Simulation summary

[r2SCAN+U] FeOsO4 (P21212, No. 18): density ρ = 8.16 g/cm^3, signed distance to the hull of all other phases (positive above) = -27 meV per atom
[r2SCAN+rVV10] MoMnRu6 (P-6m2, No. 187): density ρ = 11.54 g/cm^3, signed distance to the hull of all other phases (positive above) = 41 meV per atom, cohesive energy of the solid = 6.22 eV/atom, density of states at the Fermi level = 0.62 per eV per atom
[PBEsol] La12Fe6Sn (Im-3): density ρ = 7.10 g/cm^3, signed distance to the hull of all other phases (positive above) = 110 meV per atom, density of states at the Fermi level = 1.10 per eV per atom
[r2SCAN+rVV10] BiOS (P2, No. 3): density ρ = 7.25 g/cm^3, signed distance to the hull of all other phases (positive above) = 37 meV per atom, cohesive energy of the solid = 3.79 eV/atom
[r2SCAN+rVV10] La2FeTe4 (P21/m): density ρ = 6.87 g/cm^3, signed distance to the hull of all other phases (positive above) = 40 meV per atom, cohesive energy of the solid = 4.71 eV/atom, density of states at the Fermi level = 0.22 per eV per atom
[r2SCAN+rVV10] TaSe (P21/m, No. 11): density ρ = 10.81 g/cm^3, signed distance to the hull of all other phases (positive above) = 21 meV per atom, cohesive energy of the solid = 6.25 eV/atom, density of states at the Fermi level = 0.21 per eV per atom
[r2SCAN+rVV10] ScInSe3 (P-3m1, No. 164): density ρ = 4.86 g/cm^3, signed distance to the hull of all other phases (positive above) = 46 meV per atom, cohesive energy of the solid = 4.27 eV/atom
[r2SCAN] chromium gallium carbide (P63/mmc, No. 194): density ρ = 6.49 g/cm^3, signed distance to the hull of all other phases (positive above) = 11 meV per atom, cohesive energy of the solid = 4.45 eV/atom, density of states at the Fermi level = 0.38 per eV per atom
[r2SCAN] SrRu2Te5 (I4/mcm, No. 140): density ρ = 5.44 g/cm^3, signed distance to the hull of all other phases (positive above) = 366 meV per atom, cohesive energy of the solid = 3.66 eV/atom, density of states at the Fermi level = 0.13 per eV per atom
[r2SCAN+rVV10] SrGePN3 (Pna21, No. 33): density ρ = 4.81 g/cm^3, signed distance to the hull of all other phases (positive above) = 93 meV per atom, cohesive energy of the solid = 4.84 eV/atom
[r2SCAN] Ru2SiO6 (P21, No. 4): density ρ = 5.44 g/cm^3, signed distance to the hull of all other phases (positive above) = 73 meV per atom, cohesive energy of the solid = 5.54 eV/atom, density of states at the Fermi level = 0.25 per eV per atom
[r2SCAN+U+rVV10] Li7MgMn6S7Br7 (P3): density ρ = 3.03 g/cm^3, signed distance to the hull of all other phases (positive above) = 68 meV per atom
[r2SCAN] CaBi2TeSe3 (Pm, No. 6): density ρ = 6.39 g/cm^3, signed distance to the hull of all other phases (positive above) = 48 meV per atom, cohesive energy of the solid = 3.25 eV/atom
[r2SCAN+rVV10] zinc sulfide (R3m, No. 160), non-spin-polarized: density ρ = 4.63 g/cm^3, cohesive energy of the solid = 3.04 eV/atom [experiment: ZnS (matraite (3R), R3m): density 4.13 g/cm³ (calculated from cell for pure ZnS, X-ray); ZnS (phase not stated): cohesive energy 615.51 kJ/mol (enthalpy of atomisation at 298.15 K)]
[r2SCAN+rVV10] ScReAs3 (Pnma, No. 62), non-spin-polarized: density ρ = 8.39 g/cm^3, cohesive energy of the solid = 4.76 eV/atom, density of states at the Fermi level = 0.295 per eV per atom
[r2SCAN+U] LaCoO3 (P-1): density ρ = 7.11 g/cm^3, signed distance to the hull of all other phases (positive above) = -29 meV per atom [experiment: LaCoO3 (perovskite, R-3c): density 7.3 g/cm³ (from unit-cell volume)]